Ga$_{0.3}$Ge$_{0.38}$Te$_{0.32}$ glass
functional: r²SCAN+rVV10
remark: a learned potential made the glass
harmonic specific heat at 500 K: 0.274 kJ/(kg K)
harmonic specific heat at 600 K: 0.276 kJ/(kg K)

zirconium lanthanum magnesium hafnium oxynitride glass (La/(Zr+La+Mg+Hf) = 0.31, Mg/(Zr+La+Mg+Hf) = 0.24, Hf/(Zr+La+Mg+Hf) = 0.11, N/(N+O) = 0.12)
functional: r²SCAN+rVV10
remark: a learned potential made the glass
harmonic specific heat at 500 K: 0.462 kJ/(kg K)
harmonic specific heat at 600 K: 0.475 kJ/(kg K)

silicon aluminum oxynitride glass (Al/(Si+Al) = 0.38, N/(N+O) = 0.1)
functional: r²SCAN+rVV10
remark: a learned potential made the glass
density: 2.69 g/cc

Hf$_{0.9}$Al$_{0.05}$La$_{0.05}$O$_{1.95}$ glass
functional: r²SCAN+rVV10
remark: a learned potential made the glass
harmonic specific heat at 500 K: 0.328 kJ/(kg K)
harmonic specific heat at 600 K: 0.339 kJ/(kg K)

amorphous Si56La29Mg15 oxynitride with 34% N
functional: DFT-HSE06
remark: a learned potential made the glass
calculated E$_g$ including tail states: 4.159 eV

Si$_{0.69}$Zr$_{0.24}$B$_{0.07}$O$_{1.965}$ glass
functional: r²SCAN+rVV10
remark: a learned potential made the glass; the cells have voids
harmonic specific heat at 500 K: 0.807 kJ/(kg K)
harmonic specific heat at 600 K: 0.856 kJ/(kg K)

silicon yttrium oxynitride glass (Y/(Si+Y) = 0.34, N/(N+O) = 0.4)
functional: DFT-HSE06
remark: a learned potential made the glass
calculated E$_g$ including tail states: 4.550 eV

La$_{0.53}$Al$_{0.29}$Sr$_{0.18}$O$_{1.41}$ glass
functional: r²SCAN+rVV10
remark: a learned potential made the glass
ε$_∞$: 3.71
static dielectric constant (electronic + ionic): 19.9

Ni$_{0.54}$Ti$_{0.27}$Mo$_{0.19}$ glass
functional: DFT-r2SCAN
remark: a learned potential made the glass; this method failed its lab check
κ$_{tot}$ at 600 K: 10.3 W/(m K)

lanthanum silicon oxynitride glass (Si/(La+Si) = 0.44, N/(N+O) = 0.3)
functional: DFT-HSE06
remark: a learned potential made the glass
calculated E$_g$ including tail states: 4.103 eV

amorphous Sb27S73
functional: r²SCAN+rVV10
remark: a learned potential made the glass
density: 3.46 g/cc

Ta$_{0.64}$Si$_{0.23}$Hf$_{0.13}$O$_{2.32}$ glass
functional: r²SCAN+rVV10
remark: a learned potential made the glass
density: 6.65 g/cc